Calculated properties

1. monoclinic MgZr4(PO4)6 in Pc: r2SCAN shifted to the HSE06 gap long-wavelength index of refraction 1.66, electronic part of the relative permittivity (εel) 2.77, refractive index at 589 nm 1.68, Δn (long-wavelength limit) 0.013, birefringence (λ = 589 nm) 0.014, Abbe no. 49
2. monoclinic Rb3Ce2YTe6 in C2/m: r2SCAN+rVV10 shifted to the HSE06 gap long-wavelength index of refraction 2.24, electronic part of the relative permittivity (εel) 5.01, refractive index at 589 nm 2.36, Δn (long-wavelength limit) 0.115, birefringence (λ = 589 nm) 0.152, photon energy at which the direct absorption coefficient reaches 1 μm⁻¹ 3.58 eV